DFT results

Task: estimate the r²SCAN+rVV10 result for C28H28N2O8 in P-1.
Answer: calculated band gap 3.08 eV